Simulation summary

crystal, space group, case, method, remark, result
ScPt₃Al₂, P6₃/mmc, "(101̄0) face, slab thickness = 3.7 Å", r2SCAN+SOC, -, density of states within about 0.2 eV of the Fermi energy 0.604 states/eV per atom
Co2AgCu, R3m, "(11-20) surface, 7.8 Å film", r2SCAN+rVV10, -, density of states within about 0.2 eV of the Fermi energy 0.575 states/eV per atom; spin polarisation near the Fermi level -43.89 %; largest atomic spin magnetic moment 2.115 μB
RhCu₂, P3̄m1, -, HSE12s, -, density of states within about 0.2 eV of the Fermi energy 0.372 states/eV per atom; average v_F 8.045 10⁵ m/s
VPt₄, I4/m, -, rMS-RPBEl, -, density of states within about 0.2 eV of the Fermi energy 1.192 states/eV per atom
Mg3Y3Zn2Al, P-62m, -, GGA-PBEsol, -, density of states within about 0.2 eV of the Fermi energy 0.597 states/eV per atom
Cr₂Rh₃, I4/mmm, "(001) face, slab thickness = 9.1 Å", GGA-PBEsol, -, density of states within about 0.2 eV of the Fermi energy 1.225 states/eV per atom
IrRhNi₂Al₄, P4/mmm, -, N12, -, density of states within about 0.2 eV of the Fermi energy 0.399 states/eV per atom
IrPdSi₂, Pmc2₁, -, HSEsol, -, density of states within about 0.2 eV of the Fermi energy 0.151 states/eV per atom
Mg₄Pt₂Ga₃, C2/m, -, r2SCAN+D3(BJ)-ATM, -, density of states within about 0.2 eV of the Fermi energy 0.235 states/eV per atom
Fe₄PtNi, Pmmm, "(110) face, slab thickness = 6.2 Å", GGA-PBEsol, doubtful, density of states within about 0.2 eV of the Fermi energy 1.195 states/eV per atom; spin polarisation near the Fermi level -73.97 %
Y₂Sc₄Sn₃O₂, I4/mmm, "(101) face, slab thickness = 8.5 Å", HISS, -, density of states within about 0.2 eV of the Fermi energy 0.288 states/eV per atom
Hf₂MoSi₂, P4/mbm, "(100) face, slab thickness = 6.6 Å", r²SCAN, -, density of states within about 0.2 eV of the Fermi energy 0.845 states/eV per atom
Ta₃W₂Mo, P3m1, "(112̄0) face, slab thickness = 6.8 Å", HSE, doubtful, density of states within about 0.2 eV of the Fermi energy 0.773 states/eV per atom
Mg₄IrCu₂, -, "thin (0001)-oriented layer, thickness: approx. 14 Å, indexing: ordered cell, substitution: Al for outermost Mg", WC, -, density of states within about 0.2 eV of the Fermi energy 0.461 states/eV per atom
SrMgAgAl₂, Imm2, "(010) face, slab thickness = 4.5 Å", HSE12s, -, density of states within about 0.2 eV of the Fermi energy 0.544 states/eV per atom
Ru₅Ni₂, R3̄m, "(0001) face, slab thickness = 14.8 Å", r²SCAN, -, density of states within about 0.2 eV of the Fermi energy 1.314 states/eV per atom